Computed values

Task: estimate the DD-RSH-CAM result for C vacancy in Al4C2SeS (I-4) (site 2a at 0 0 0) (remark: further charges may be stable).
Answer: transition level above valence band (+2/+1) 1.38 eV, transition level below conduction band (+2/+1) 1.23 eV, transition level above valence band (+1/0) 1.66 eV and transition level below conduction band (+1/0) 0.95 eV

Task: estimate the HSE06 result for a Ge–vacancy defect pair (Ge$_{\mathrm{Si}}$–V$_{\mathrm{C}}$) in 4H-SiC.
Answer: transition level above valence band (-1/-2) 2.71 eV and transition level below conduction band (-1/-2) 0.43 eV

Q: What does r²SCAN give for an Al–Sn defect pair (Al$_{\mathrm{Zn}}$–Sn$_{\mathrm{Ga}}$) in monoclinic InGaZnO$_4$ (P2/m) (long-range-ordered alloy) (remark: at or just beyond a band edge in HSE06)?
A: The transition level above valence band (+2/0) is 2.24 eV.

Task: estimate the r²SCAN+rVV10 with HSE06 band edges result for substitutional F on the S site (F$_{\mathrm{S}}$) in monoclinic TlSbP$_2$S$_6$ (P2$_1$) (position 2a, x/a = 0.09, y/b = 0.7, z/c = 0.23).
Answer: transition level above valence band (+1/-1) 1.59 eV and transition level below conduction band (+1/-1) 1.04 eV

Task: estimate the DD-RSH-CAM result for an O vacancy (V$_{\mathrm{O}}$) in hexagonal BiTa$_7$O$_{19}$ (P$\bar{6}$c2) (4h (1/3, 2/3, z) site with z = 0.17) (remark: further charges may be stable).
Answer: transition level above valence band (+2/+1) 3.82 eV, transition level below conduction band (+2/+1) 1.42 eV, transition level above valence band (+1/0) 4.01 eV and transition level below conduction band (+1/0) 1.23 eV

Q: What does PBE0 give for F on O's site next to interstitial O in α-Al2O3 (R-3c) (remark: the host may rearrange around F_O–O_i(+1); F_O–O_i(-1) has rearranged away from the named sites)?
A: The transition level above valence band (+1/-1) is 3.04 eV.

Q: What does r²SCAN with HSE06 band edges give for a Li interstitial (Li$_{\mathrm{i}}$) in monoclinic Sc$_2$Se$_3$ (C2/m)?
A: The transition level above valence band (+1/0) is 1.39 eV and the transition level below conduction band (+1/0) is 0.01 eV.

Q: What does HSE06 give for an O-on-Br antisite defect (O$_{\mathrm{Br}}$) in tetragonal NdBi$_2$O$_4$Br (P4/mmm) (remark: 4f levels left out)?
A: The transition level above valence band (+1/-1) is 1.02 eV and the transition level below conduction band (+1/-1) is 1.12 eV.

Task: estimate the r²SCAN+rVV10 with HSE06 band edges result for substitutional Mg on the Al site (Mg$_{\mathrm{Al}}$) in tetragonal AgHg$_2$AlTe$_4$ (I$\bar{4}$2m).
Answer: transition level above valence band (0/-1) 0.02 eV and transition level below conduction band (0/-1) 0.95 eV

Q: What does r²SCAN with HSE06 band edges give for an In-on-S antisite defect (In$_{\mathrm{S}}$) in monoclinic AuInS (P2$_1$/c) (remark: further charges may be stable)?
A: The transition level above valence band (0/-1) is 1.12 eV and the transition level below conduction band (0/-1) is 0.26 eV.

Q: What does HSE06 give for a native Ga interstitial (Ga$_{\mathrm{i}}$) in monoclinic GaNbO$_4$ (C2/m) (remark: further charges may be stable)?
A: The transition level above valence band (+3/+1) is 2.82 eV, the transition level below conduction band (+3/+1) is 2.30 eV, the transition level above valence band (+1/-1) is 4.62 eV and the transition level below conduction band (+1/-1) is 0.50 eV.

Q: What does HSE06 give for a vacancy of O next to a vacancy of O in HfSiO4 (I41/amd)?
A: The transition level above valence band (0/-2) is 6.12 eV, the transition level below conduction band (0/-2) is 1.12 eV, the transition level above valence band (-2/-3) is 6.59 eV, the transition level below conduction band (-2/-3) is 0.65 eV, the transition level above valence band (-3/-4) is 6.85 eV and the transition level below conduction band (-3/-4) is 0.39 eV.